DFT results

Q: What does PET-OMat-S (machine-learned potential) give for the (11-20) surface of Ca2BiSb in R3m (7.3 Å film)?
A: The surface energy is 0.59 J/m2.

Task: estimate the DFT-r2SCAN result for the monoclinic RhCo4Pt3 (010) surface in C2/m, No. 12 (6.6 Å film).
Answer: surface energy 2.18 J/m2